Simulation summary

r2SCAN+rVV10 gives the reaction O-H* + Ru(dmbd)(CO)3 → O-Ru(CO)3(dmbd·H)* (Ru(dmbd)(CO)3 = tricarbonyl(2,3-dimethylbutadiene)ruthenium) at a full inhibitor layer of (dimethylamino)trimethylsilane (bound by SiMe3(NMe2) + H* → SiC3H9* + C2H7N; 2.8 per nm²) on a-SiO2 with a surface OH coverage of 4.1 per nm² (lateral cell area: 1.45 nm²) (remark: one patch of a glass that a learned potential made; the slab has a lower form) a reacting H···C separation at the transition state of 1.46 Å, a reacting Ru···O separation at the transition state of 2.21 Å, a reacting O···H separation at the transition state of 1.26 Å and a reacting Ru···C separation at the transition state of 2.29 Å.
rev-vdW-DF2 predicts that the decomposition of surface-bound CH2CHCH2O to surface-bound CH2CHCH2 and oxygen adatom on Cu(111) (remark: this method missed its lab check) has an Ea from the adsorbed reactant of 0.78 eV.
r2SCAN-D4//ωB97X-D3(BJ) gives the gas-phase dissociative electron attachment e⁻ + SbEtCl2 → SbEtCl + Cl⁻ (remark: not checked against measurements) a thermodynamic energy threshold E_thr at 0 K of -0.09 eV.
HSE06 on r2SCAN geometries predicts that an O atom (bonded to 2 In and 1 Ga; 2.79 Å from the defect) at an O vacancy holding two H (charge +2; as one H on metal and a hydroxyl; the missing O was bonded to 4 In; nearest metals In at 2.1 Å, In at 2.3 Å, In at 2.6 Å, In at 2.6 Å and In at 3.3 Å) in amorphous 4:2:3 indium-gallium-zinc oxide (remark: such values missed their lab check; a learned potential made the glass) has a ¹⁷O quadrupolar coupling constant C_Q of 5.37 MHz.
PBE0-D3(BJ)/SMD//B3LYP-D4 predicts that Si-Ge bond breaking by HF2⁻(aq) in SiGe modeled as a Si(GeH3)2F-GeH3 cluster (3 additional explicit water molecules, 1 M etchant, associative mechanism) (remark: this method missed its lab check) has a complexation free energy at 25 °C (reactant complex minus separated reactants) of 29.0 kJ mol⁻¹, a G(first intermediate, adduct) − G(separated reactants) at 25 °C of 27.8 kJ mol⁻¹, a Gibbs free energy of the second intermediate (bond cleaved, new group on the central atom) relative to the separated reactants at 25 °C of 68.7 kJ mol⁻¹ and a Gibbs free energy of the product complex relative to the separated reactants at 25 °C of -53.6 kJ mol⁻¹.
scalar-relativistic MP2 predicts that the Rh + Sb system (two neutral atoms in free space) (lowest-lying state found, measured from the free-atom dissociation limit) (remark: not checked against measurements; far from CCSD(T), as second order isn't enough) has a pair potential V(r) at r = 1.6 Å of 13.65 eV, a pair potential V(r) at r = 1.8 Å of 1.896 eV, a pair potential V(r) at r = 2 Å of -2.692 eV and a pair potential V(r) at r = 2.2 Å of -4.164 eV.
PBEsol on HSE06 geometries predicts that silicon-site iron (FeSi) in β-silicon nitride (charge -1, spin 5/2, about Cs symmetry, nucleus: Si with 4 N at 1.68 to 1.75 Å, 3.01 Å from the atom with the most spin, mean of 3 alike) has a Voronoi spin population of the atom of 0.021 electrons.
HSE predicts that interstitial H in amorphous Ga-Zn oxide (Ga:Zn = 1:5) (150-atom sample no. 6, Fermi level at the conduction band minimum, against ½H2) (remark: a learned potential made the glass; not checked against measurements; corrected for the glass's own relaxation) has a ΔEf of the most stable configuration among the sites, q = +1 of -0.96 eV.
r²SCAN predicts that interstitial molecular N2 in low-density amorphous InGaZnO4 (ρ = 4.75 g/cm³) (0 charge state, N2 molecule, neither N coordinated to a metal cation) (remark: a learned potential made the glass) has a distance between the two bonded nitrogen atoms of 1.093 Å, a highest harmonic vibrational frequency of the defect atoms (host fixed) of 2422 cm-1 and an avg. Bader charge per atom of that N of -0.01 e.
transition-state theory on r2SCAN-D4//PBE0-D3(BJ) gives the gas-phase reaction V(tBu)4 → VH(tBu)3 + Me2C=CH2 (remark: not checked against measurements) a log10 k∞ (s⁻¹) at 200 °C of -2.9, a log10 k∞ (s⁻¹) at 300 °C of -0.2 and a log10 k∞ (s⁻¹) at 400 °C of 1.6.
harmonic transition-state theory on rev-vdW-DF2 gives MoOCl4* → MoCl4* + O* on Mo(110) with 10.7 × 10¹⁴ O atoms/cm² present beforehand (simulation cell of 1.12 nm² in the surface plane) (remark: this method missed its lab check on clean surfaces' barriers; the layer rearranges into a higher form than its reference, and a lower one may exist; a pose with a barely broken bond is lower; an adsorbed state may be short-lived; it may split as it lands; the layer has a lower arrangement that the search missed; the barrier may be far too high, as the path may not begin at the reactant's lowest pose; may be too fast, as any rise to the separated fragments isn't counted) a log10 k_fwd (s⁻¹) at 200 °C of 2.7, a log10 k_fwd (s⁻¹) at 300 °C of 4.3 and a log10 k_fwd (s⁻¹) at 400 °C of 5.5.
r2SCAN (VASP) predicts that Ru (ruthenium) (remark: not checked against measurements) has a G/A (ballistic) across (0001) of 1.68 ×10¹⁵ S/m², a G/A (ballistic) across (10-10) of 1.41 ×10¹⁵ S/m², a G/A (ballistic) across (11-20) of 1.47 ×10¹⁵ S/m², a G/A (ballistic) across (10-11) of 1.61 ×10¹⁵ S/m² and a direction-averaged specific Sharvin conductance of 1.62 ×10¹⁵ S/m².
DFT-LDA predicts that layered hexagonal (held flat) Al0.67Sc0.33N with B on 16.7% of the cation sites (clamped to the wurtzite phase's (0001) plane at +2% biaxial strain, one quasi-random Al24Sc16B8N48 cell) (remark: not checked against measurements) has an a-axis lattice parameter of 3.263 Å and a c-axis lattice constant of 4.513 Å.
r²SCAN predicts that an O atom (bonded to 1 In, 1 Ga and 1 Zn; 3.14 Å from the defect) at interstitial H (charge -1; as a hydroxyl; nearest metals Zn at 2.3 Å, In at 2.5 Å, In at 2.8 Å, Zn at 2.8 Å and Ga at 3.1 Å) in amorphous In-Ga-Zn oxide (In:Ga:Zn = 1:1:2) (remark: not checked against measurements; a learned potential made the glass; it may ionize in a larger cell; metals trap two of the electrons, and in HSE06 such forms are almost never as stable as charge +1; includes a lasting rearrangement of the glass; without the cell's charged background, about 0.2 eV higher per unit of positive charge; with the core hole its sign may differ) has an initial-state O 1s core-level binding energy shift relative to the O average in the defect-free film of -0.14 eV and an initial-state ΔBE(O 1s) vs. the same atom without the defect of 0.03 eV.
r2SCAN + T-matrix and Boltzmann transport gives boron-site phosphorus (PB) in c-boron nitride (q = +1, 1 unpaired spin, defect density 1e20 cm⁻³, without phonon-carrier scattering) (remark: this method missed its lab check on dopants that give free carriers; the defect's scattering is probably a little low; leaves out scattering by the defect's spin or reorientation) a lattice thermal conductivity suppression (1 − κL/κL,0) at 300 K of 44 % and a defect-induced thermal resistivity at 300 K of 0.98 m K/kW.
PBE0-D3(BJ)/SMD//B3LYP-D4 predicts that the aqueous cleavage of the W-O bond of WO2(OH)-OWO2OH (a cluster model of WO3) by HF with H3O⁺ (3 further explicit waters, etchant at 1 mol/L, its parts already together, a path on which the metal first binds the new group) (remark: this method missed its lab check; the change with temperature is unreliable; the metal has fewer neighbors than in many solids, so may react far more easily than its film; the metal may hold too few waters; ωB97M-V's barriers on metals are below measured ones; forms with a further bridge, which can be much lower, were left out) has a common logarithm of the transition-state theory (TST) rate per bond per second with 1 molar pre-associated etchant at 80 °C of 5.9.
r2SCAN+rVV10 on rescaled rev-vdW-DF2 geometries predicts that substitutional W at a site 3.7 Å below the Rh(100) surface (remark: the same calculation in rev-vdW-DF2 missed its lab check on pure metals) has an E_sub (W replacing Rh, solid W and Rh as references) of -0.83 eV.
HSE predicts that interstitial H near the interface of nitrided SiO2 on 4H-SiC(11-20) (1.5 Å into the 4H-SiC from interface 2, bonded to 1 N at charge +1, bonded to 2 Si at charge -1) (remark: one site in one model; this method missed its lab check) has a one third of the trace of the 29Si hyperfine tensor A, atom with the most spin, charge state 0 of -1249.3 MHz.
HSE06 (partly with r2SCAN force constants) + T-matrix and Boltzmann transport gives carbon-site lead (PbC) in 4H-silicon carbide (4H polytype, hexagonal C site, neutral charge state, defect concentration 1 × 10²⁰ cm⁻³, orientationally averaged) (remark: the same calculation in r2SCAN missed its lab check; from a small supercell, whose images affect the defect strongly) a lattice thermal conductivity suppression (1 − κL/κL,0) at 300 K of 73 % and a defect-induced thermal resistivity at 300 K of 5.8 m K/kW.
B3LYP-D4/C-PCM gives the aqueous cleavage of the Ti-N bond of Ti(OH)3-NHTi(OH)3 (a cluster model of the oxidised surface of a nitride of Ti) by two HF (pathway with the new ligand coordinating to the metal first, 3 additional explicit waters, preformed etchant complex at 1 mol/L) (remark: this method missed its lab check; rough, as its top isn't a saddle; the metal has fewer neighbors than in many solids, so may react far more easily than its film; the metal may hold too few waters; ωB97M-V's barriers on metals are below measured ones; forms with a further bridge, which can be much lower, were left out) an increase in Gibbs energy at 25 °C across the pair of points setting the barrier in ωB97M-V of 42.3 kJ mol⁻¹.
LC-ωPBE-D3(BJ)/SMD//B3LYP-D4 gives the NH3-promoted aqueous-phase hydrolysis of the Si-O linkage in the Si(OH)2F-OSiH3 cluster representing SiO2 (3 additional explicit water molecules, 1 M etchant, associative mechanism) (remark: this method missed its lab check; the change with temperature is unreliable) a log10 of the per-bond transition state theory rate in s⁻¹ at 80 °C in 1 M etchant of 4.4.
r2SCAN-D4//ωB97X-D3(BJ) gives gaseous PBr2⁻ (singlet, anion of: phosphorus dibromide) an Eel(S = 1) − Eel(S = 0) of 0.05 eV.
r2SCAN+rVV10 gives one Cs atom on a substrate-free 1T-PtS2 single layer with an isolated S vacancy in the upper atomic plane of S (adsorbed state for incidence from below) (remark: this method missed its lab check) an atom height above the monolayer mid-plane of -3.91 Å.
scalar-relativistic CCSD(T) gives the H + Se system (two neutral atoms in free space) (lowest-lying state found, measured from the free-atom dissociation limit) (remark: not checked against measurements) a pair potential V(r) at r = 0.25 Å of 438.8 eV, a pair potential V(r) at r = 0.3 Å of 287.7 eV, a pair potential V(r) at r = 0.35 Å of 199.0 eV, a pair potential V(r) at r = 0.4 Å of 143.7 eV, a pair potential V(r) at r = 0.45 Å of 107.0 eV and a pair potential V(r) at r = 0.5 Å of 81.06 eV.